Calculated properties

Calculations on the iridium cobalt nickel silicide IrCoNi2Si8 (No. 166) (under 6 GPa pressure) with DFT (LDA) yield a density of states within about 0.4 eV of the Fermi level of 0.200 states/eV per atom.
With vdW-DF3-opt2, we obtain for TaNb2Mo8 (C2/m) (+2% biaxial strain in the (001) plane) a density of states within about 0.4 eV of the Fermi level of 0.557 states/eV per atom.
With DFT-r2SCAN, we obtain for bismuth dioxide (No. 136) (rutile-type starting structure) a density of states within about 0.4 eV of the Fermi level of 0.345 states/eV per atom.
With r2SCAN+SOC, we obtain for Sc6CuTeSe (No. 190) a density of states within about 0.4 eV of the Fermi level of 1.000 states/eV per atom and an energy relative to the P-6 order of 5.225 meV/atom.
With DFT-PBEsol, we obtain for the barium bismuth selenide Ba3Bi2Se7 (No. 139) a density of states within about 0.4 eV of the Fermi level of 0.520 states/eV per atom.
Calculations on In2Au4SbBi (No. 67) with DFT-r2SCAN (remark: doubtful) yield a density of states within about 0.4 eV of the Fermi level of 0.400 states/eV per atom.
Calculations on CrAl2 (Pnma) (no spin) with SOGGA yield a density of states within about 0.4 eV of the Fermi level of 0.933 states/eV per atom and an energy relative to the ferromagnetic start of 135.3 meV per Cr atom.
With LAK, we obtain for Fe3Co4Ni5 (P4/mmm) a density of states within about 0.4 eV of the Fermi level of 0.588 states/eV per atom, a spin polarisation near the Fermi level of -58.23 % and a largest spin moment on one atom of 3.186 μB.
Calculations on CoAg6Al (P4/mmm) with DFT-PBEsol yield a density of states within about 0.4 eV of the Fermi level of 0.596 states/eV per atom and a largest spin moment on one atom of 1.664 μB.
With DFT-r2SCAN, we obtain for FePd8 (I4/mmm) (spins alternating (001) planes) a density of states within about 0.4 eV of the Fermi level of 1.033 states/eV per atom, a largest spin moment on one atom of 3.584 μB and an energy relative to the ferromagnetic start of 107.3 meV per Fe atom.
With DFT-r2SCAN, we obtain for TaFeB2 (Pnma) (on the lattice of MoFeB2) a density of states within about 0.4 eV of the Fermi level of 0.547 states/eV per atom.
Calculations on Nb2W2CN2 (No. 5) (ordered C2 structure) with DFT-PBEsol yield a density of states within about 0.4 eV of the Fermi level of 0.357 states/eV per atom and an energy relative to the Imm2 order of -10.73 meV/atom.
Calculations on HfZrMo2S4Se4 (No. 12) with rev-vdW-DF2 yield a density of states within about 0.4 eV of the Fermi level of 0.345 states/eV per atom.
With DFT-PBEsol, we obtain for Ti2Ir2CoCuAl2 (No. 115) (120-degree spiral spin configuration) a density of states within about 0.4 eV of the Fermi level of 0.581 states/eV per atom, a largest spin moment on one atom of 0.987 μB and an energy relative to the parallel start of 20.86 meV per Co atom.
With optB88-vdW, we obtain for intermetallic HfZrCu2Ga2 (No. 187) a density of states within about 0.4 eV of the Fermi level of 0.675 states/eV per atom.
With DFT-PBEsol, we obtain for intermetallic Ta3W13 (No. 38) (under 5 GPa pressure) a density of states within about 0.4 eV of the Fermi level of 0.406 states/eV per atom.
Calculations on intermetallic PuAl3 (No. 221) with DFT-r2SCAN yield a density of states within about 0.4 eV of the Fermi level of 0.910 states/eV per atom and a largest spin moment on one atom of 5.198 μB.
Calculations on the niobium ruthenium silicide NbRuSi (No. 62) with BEEF-vdW yield a density of states within about 0.4 eV of the Fermi level of 0.707 states/eV per atom.
Calculations on intermetallic ZrTa2Fe3 (No. 123) (ferromagnetic (100) planes stacked antiferromagnetically) with r2SCAN+SOC yield a density of states within about 0.4 eV of the Fermi level of 0.692 states/eV per atom, a largest spin moment on one atom of 1.484 μB and a largest orbital moment on one atom, in size of 0.035 μB.
Calculations on intermetallic Sc3Au2Cu (No. 164) with r2SCAN+rVV10 yield a density of states within about 0.4 eV of the Fermi level of 0.685 states/eV per atom.
Calculations on intermetallic CrPd9Ag2 (No. 123) (ferromagnetic (110) planes stacked antiferromagnetically) with DFT-r2SCAN yield a density of states within about 0.4 eV of the Fermi level of 1.015 states/eV per atom, a largest spin moment on one atom of 3.399 μB and an energy relative to the ferromagnetic start of -77.70 meV per Cr atom.
With DFT-PBEsol, we obtain for Mg4ZrTiFe2Rh8 (No. 139) (remark: doubtful: the average over energy may be far from the value at the Fermi level itself, and can even change the other way) a density of states within about 0.4 eV of the Fermi level of 0.382 states/eV per atom and a spin polarisation near the Fermi level of -0.30 %.
Calculations on Ti3Al3CN5 (P3m1) with DFT-PBEsol yield a density of states within about 0.4 eV of the Fermi level of 0.190 states/eV per atom.
Calculations on FePO (No. 14) with DFT-PBEsol yield a density of states within about 0.4 eV of the Fermi level of 0.643 states/eV per atom, a spin polarisation near the Fermi level of -74.54 % and a largest spin moment on one atom of 0.984 μB.
With r2SCAN-L, we obtain for Hf3Ta4TiSi4 (Amm2) a density of states within about 0.4 eV of the Fermi level of 0.528 states/eV per atom.
Calculations on HfNi6Ge6 (P6/mmm) with GAM yield a density of states within about 0.4 eV of the Fermi level of 0.588 states/eV per atom.
Calculations on NbCoNiAl (F-43m) with PBEsol+SOC yield a density of states within about 0.4 eV of the Fermi level of 0.947 states/eV per atom and a largest orbital moment on one atom, in size of 0.018 μB.
Calculations on MgHg2Hf3Ti3Ag3 (No. 35) with r2SCAN+SOC yield a density of states within about 0.4 eV of the Fermi level of 0.564 states/eV per atom.
With DFT-PBEsol, we obtain for intermetallic Hf2CoIn (No. 123) (ferromagnetic (001) planes stacked antiferromagnetically) a density of states within about 0.4 eV of the Fermi level of 0.936 states/eV per atom, a largest spin moment on one atom of 0.728 μB and an energy relative to the ferromagnetic start of -1.21 meV per Co atom.
With OFR2, we obtain for NbGe7C8 (P3m1) (remark: doubtful: the average over energy may be far from the value at the Fermi level itself, and can even change the other way) a density of states within about 0.4 eV of the Fermi level of 0.125 states/eV per atom.
With DFT-PBEsol, we obtain for the molybdenum iron boride MoFe3B4 (No. 6) a density of states within about 0.4 eV of the Fermi level of 0.694 states/eV per atom, a spin polarisation near the Fermi level of -46.03 % and a largest spin moment on one atom of 1.654 μB.
Calculations on NbW3S7Se (No. 156) (under 2 GPa pressure) with r2SCAN+rVV10 yield a density of states within about 0.4 eV of the Fermi level of 0.200 states/eV per atom.